DFT results

With PBEsol on HSE06 geometries, we obtain for interstitial C in beta-Si3N4 (P63/m) (charge 0, spin 1, about Cs symmetry, nucleus: Si with 4 N at 1.73 to 1.74 Å, 5.25 Å from the atom with the most spin) (remark: the isotropic part lacks core polarization) an isotropic HFCC of ²⁹Si of -5.31 MHz and a b(²⁹Si) (A∥ = a + 2b) of -0.35 MHz.
With r2SCAN on HSE06 geometries, we obtain for the F–O complex (F_i–O_C) in 4H-silicon carbide (P63mc) (4H polytype, charge 0, spin 1/2, on the quasi-cubic site of C, about Cs symmetry, nucleus: Si with 4 C at 1.88 to 1.89 Å, 5.0 Å from the atom with the most spin, mean of 2 alike) (remark: the isotropic part lacks core polarization) an isotropic HFCC of ²⁹Si of -24.6 MHz and a b(²⁹Si) (A∥ = a + 2b) of -0.90 MHz.
With DD-PBE0 on HSE06 geometries, we obtain for Si-site Sb (SbSi) in sinoite (disilicon dinitride oxide) (charge 0, spin 1/2, about C1 symmetry, nucleus: Si with 1 O at 1.60 Å and 3 N at 1.69 to 1.75 Å, 3.07 Å from the atom with the most spin) (remark: the isotropic part lacks core polarization) an isotropic HFCC of ²⁹Si of 7.57 MHz and a b(²⁹Si) (A∥ = a + 2b) of -1.34 MHz.
Calculations on the Fe–B complex (Fe_i–B_Si) in diamond cubic silicon (charge 0, spin 3/2, about C3v symmetry, nucleus: Si with 4 Si at 2.35 to 2.36 Å, 4.54 Å from the atom with the most spin, mean of 3 alike) with PBEsol on HSE06 geometries (remark: the isotropic part lacks core polarization) yield an isotropic HFCC of ²⁹Si of -2.99 MHz and a b(²⁹Si) (A∥ = a + 2b) of -0.40 MHz.
With DFT-HSE06, we obtain for Mg on Si's site next to a vacancy of O in alpha-quartz SiO2 (P3221) (charge -1, spin 1/2, about C1 symmetry, nucleus: Si with 3 O at 1.61 to 1.62 Å, with the most spin) (remark: the isotropic part lacks core polarization) an isotropic HFCC of ²⁹Si of -993 MHz and a b(²⁹Si) (A∥ = a + 2b) of -54.3 MHz.